DFT results

compound & space group & case & functional & remark & result \\
\hline
SiO2 on Si3N4 & - & interstitial O (charge -2; 3.2 Å into the amorphous Si3N4 from the interface; nearest its centre are O at 0.0 Å, Si at 1.6 Å and Si at 1.7 Å) in a stack & PBEsol on HSE06 geometries & atoms' shifts narrowly missed their lab check; one small model of the interface; not converged with the cell's size & initial-state N 1s binding-energy shift caused by the defect (one atom 3.0 Å from the defect's centre) -0.74 eV; initial-state N 1s binding-energy shift caused by the defect (one atom 3.1 Å from the defect's centre) -0.88 eV; initial-state Si 2p binding-energy shift caused by the defect (one atom 3.1 Å from the defect's centre) -0.63 eV; initial-state Si 2p binding-energy shift caused by the defect (one atom 3.5 Å from the defect's centre) -2.13 eV \\
amorphous multicomponent oxide with In, Ga and Zn cations in a mole ratio of 2:3:1 & - & O atom (bonded to 1 In and 2 Ga; 3.94 Å from the defect) at an O vacancy with one H 6.0 Å away (charge -1; as H on metal; the missing O was bonded to 1 In and 2 Ga; the metals nearest to the vacant site are In at 2.0 Å, Zn at 2.3 Å, Ga at 2.5 Å, Ga at 3.0 Å and In at 3.1 Å) & r²SCAN & such values missed their lab check; a learned potential made the glass; it may ionize in a larger cell; metals trap two of the electrons, and in HSE06 such forms are almost never as stable as charge +1 & quadrupole coupling C_Q of ¹⁷O 5.53 MHz; field-gradient asymmetry η 0.73 \\
CH$_{3}$CHOH adsorbed on Rh(111) with a precoverage of 3.0 PF$_{3}$ nm⁻² & - & in-plane cell area 1.01 nm² & optB88-vdW//rev-vdW-DF2 & the same calculation in rev-vdW-DF2 missed its lab check on clean surfaces & formation energy (against CH4(g), H2O(g) and H2(g)) 1.03 eV; change in adsorption energy from the clean surface (positive if weaker) -0.22 eV \\
α-cristobalite SiO2(101) with 4.9 single silanols per nm² & - & band of the Si-O stretch of O bonded to Hf and Si (mixed with the Hf-O stretch of O bonded to Hf and Si; one mode per cell) at the reacting site after the step O-HfCl3* + MeOH → O-HfCl2(OMe)* + HCl (earlier: HfCl4 binds at O-H and loses Cl as HCl), 1.6 nm² cell & r2SCAN+rVV10 & not checked against measurements; the product may have lower forms & infrared intensity (per cell, field normal to the surface) 150 km/mol \\
zircon-type ZrSiO$_{4}$ & - & N–N defect pair (NO–NO), charge +1, spin 1/2, about C1 symmetry, nucleus: N with 1 N at 1.36 Å, 1 Si at 1.77 Å and 2 Zr at 2.25 to 2.43 Å, part of the defect, 1.36 Å from the atom with the most spin & DD-PBE0 on HSE06 geometries & a lower, rearranged state exists & isotropic ¹⁴N hyperfine coupling a 12.6 MHz; axial ¹⁴N hyperfine coupling b (A∥ = a + 2b) 12.8 MHz; quadrupole coupling eQVzz/h of ¹⁴N 4.10 MHz; net spin on the atom (in its Voronoi cell) 0.242 electrons \\
pre-abstraction complex for WF$_{6}$ + GeH$_{3}$ → WF$_{5}$ + GeH$_{3}$F (gas phase) & - & total electron spin 1/2 & ωB97X-D3(BJ) & - & entropy at 298 K and 1 bar relative to the separated reactants -84.0 J/(mol K); total Hirshfeld charge on the first reactant's atoms 0.02 e; net spin population on the first reactant's atoms 0.01 \\
β-Si$_{3}$N$_{4}$(0001) with 6.0 NH$_{2}$/nm² and 6.0 NH/nm² & - & band of the antisymmetric Si-N stretch of NH bonded to two Si (2 modes per cell) at the reacting site before the step N-H* + HfBr4 → N-HfBr3* + HBr, in-plane cell area of 1.5 nm² & GGA-PBEsol & such values missed their lab check in r2SCAN+rVV10; less sure, as it couples to atoms that were held & harmonic wavenumber (intensity-weighted mean) 930 cm-1 \\
YAl$_{3}$N$_{4}$ & No. 8 & Sr dopant on an Y site (SrY), alloy with an ordered atomic arrangement & DD-RSH-CAM & - & distance from the Sr atom to its nearest neighbour, N (charge -1) 2.26 Å; displacement of the Sr atom from the lattice site (charge -1) 0.03 Å \\
amorphous indium gallium oxide with an atomic In:Ga ratio of 3:1 & - & O atom (bonded to 2 In and 2 Ga; 3.45 Å from the defect) at interstitial H (charge -1; as a hydroxyl; nearest metals In at 2.5 Å, Ga at 2.7 Å, In at 2.8 Å, In at 2.8 Å and In at 3.1 Å) & r²SCAN & not checked against measurements; a learned potential made the glass; metals trap two of the electrons, and in HSE06 such forms are almost never as stable as charge +1; without the cell's charged background, about 0.2 eV higher per unit of positive charge; with the core hole its sign may differ & initial-state O 1s binding-energy shift (relative to its element's mean in the defect-free film) 0.12 eV; initial-state O 1s binding-energy shift (relative to the same atom without the defect) -0.03 eV \\
amorphous gallium zinc oxide with an atomic Ga:Zn ratio of 1:1 & - & O atom (bonded to 1 Ga and 2 Zn; 3.55 Å from the defect) at interstitial H (charge +1; as a hydroxyl; nearest metals Ga at 2.4 Å, Zn at 2.6 Å, Ga at 2.7 Å, Zn at 2.9 Å and Ga at 3.1 Å) & r²SCAN & not checked against measurements; a learned potential made the glass; without the cell's charged background, about 0.2 eV higher per unit of positive charge; with the core hole its sign may differ & initial-state O 1s binding-energy shift (relative to its element's mean in the defect-free film) -0.25 eV; initial-state O 1s binding-energy shift (relative to the same atom without the defect) 0.29 eV \\
amorphous-phase HfOF$_{2}$ & - & ligand transfer F* + SiHCl(CH3)2 → Cl* + SiHF(CH3)2, which hands Cl to a top Hf atom (originally bonded to 6 F), surface area of 1.39 nm² per cell & r2SCAN+rVV10 & this method missed its lab check on barriers; a higher saddle may lie on the way; a more strongly bound state lies off this path; one site of one small amorphous model; the barrier may be largely the molecule's release from another site & overall barrier (largest rise from any state to a later one, desorption included) 1.03 eV \\
hydroxylated bixbyite In2O3(111), with 3.4 bridging OH per nm² & - & reaction O-Sn(tBu)(NMe2)2* + H2O → O-Sn(tBu)(NMe2)(OH)* + HNMe2 (co-reactant's ligand exchange; following O-H* + Sn(tBu)(NMe2)3 → O-Sn(tBu)(NMe2)2* + HNMe2; the grafted Sn is bonded to one O of the surface), 1.78 nm² cell & RPBE//r2SCAN+rVV10 & r2SCAN+rVV10 missed its lab check on barriers; a higher saddle may lie on the way & activation barrier (from the adsorbed state) 0.86 eV; transition-state energy (relative to the separated reactants) 0.48 eV; reverse barrier (from the adsorbed products) 0.46 eV \\
single zirconium atom substituted into the molybdenum lattice 4.6 Å beneath the (100) face & - & - & RPBE on rescaled rev-vdW-DF2 geometries & the same calculation in rev-vdW-DF2 missed its lab check on pure metals & substitution energy (Zr taken from solid Zr, Mo returned to solid Mo) 0.22 eV \\
Co(CH2CHCH2)(CO)3 adsorbed on Co/Si-terminated CoSi(100) precovered with 2.6 CH2CHCH2 per nm² & - & 1.56 nm² cell & optB88-vdW//rev-vdW-DF2 & the same calculation in rev-vdW-DF2 missed its lab check on clean surfaces & adsorption energy (negative if bound) -1.53 eV \\
gas-phase oxidative addition Ir(EtCp)(CO) + CH3CH2I → Ir(C2H5)(EtCp)I(CO) & - & - & transition-state theory with Eckart tunneling on ωB97M-V//ωB97X-D3(BJ) & this method missed its lab check on rates; needs a change of spin, so may be far slower; overstated, as the saddle lies below the reactants; may be far slower at low pressure; a path in another spin may be far faster; strong spin-orbit coupling is left out; backside and radical paths weren't searched & log10 of the reaction probability per collision (100 °C, singlet path, high-pressure limit) -3.3; log10 of the reaction probability per collision (200 °C, singlet path, high-pressure limit) -4.1; log10 of the reaction probability per collision (300 °C, singlet path, high-pressure limit) -4.6; log10 of the reaction probability per collision (400 °C, singlet path, high-pressure limit) -4.9 \\
gas-phase ligand exchange Cu(dmap)2 + SiH3N(CH3)2 → Cu(N(CH3)2)(dmap) + SiH3OCH(CH2N(CH3)2)(CH3) & - & dmap: 1-dimethylamino-2-propoxide & r2SCAN-D4//ωB97X-D3(BJ) & not checked against measurements & reaction enthalpy at 298 K 42.2 kJ/mol \\